DFT results

At the r²SCAN level, Be2W2BN5 (R3m) shows a mean atomic volume of 8.3 Å3/atom.